* ScWC$_2$ (R$\bar{3}$m): r²SCAN spin polarisation of the current, negative for the minority spin 0.00 %, lowest plasma frequency of any direction 4.98 eV, highest plasma frequency of any direction 5.34 eV, resistivity times mean free path 10.2 10⁻¹⁶ Ω m², resistivity times mean free path, along the best axis 9.9 10⁻¹⁶ Ω m², resistivity times mean free path, along the worst axis 10.7 10⁻¹⁶ Ω m²
* PaRhGe (Pnma): r²SCAN spin polarisation of the current, negative for the minority spin 0.00 %, lowest plasma frequency of any direction 0.56 eV, highest plasma frequency of any direction 0.78 eV, resistivity times mean free path 216.6 10⁻¹⁶ Ω m², resistivity times mean free path, along the best axis 167.3 10⁻¹⁶ Ω m², resistivity times mean free path, along the worst axis 284.5 10⁻¹⁶ Ω m²
* Cu2Si (Fm-3m): r²SCAN spin polarisation of the current, negative for the minority spin 0.00 %, lowest plasma frequency of any direction 9.22 eV, highest plasma frequency of any direction 9.22 eV, resistivity times mean free path 6.5 10⁻¹⁶ Ω m², resistivity times mean free path, along the best axis 6.5 10⁻¹⁶ Ω m², resistivity times mean free path, along the worst axis 6.5 10⁻¹⁶ Ω m²
* Ge$_4$S$_5$ (C2/m): r²SCAN+rVV10 spin polarisation of the current, negative for the minority spin 0.00 %, root-mean-square Fermi velocity 4.89 10⁵ m/s, lowest plasma frequency of any direction 2.55 eV, resistivity times mean free path 25.2 10⁻¹⁶ Ω m², resistivity times mean free path, along the best axis 21.3 10⁻¹⁶ Ω m², resistivity times mean free path, along the worst axis 37.3 10⁻¹⁶ Ω m²